Simulation summary

Q: What does r2SCAN+rVV10 give for amorphous Si54B31P15 oxide (remark: a learned potential made the glass)?
A: The electronic dielectric constant is 2.17 and the zero-frequency dielectric constant is 3.87.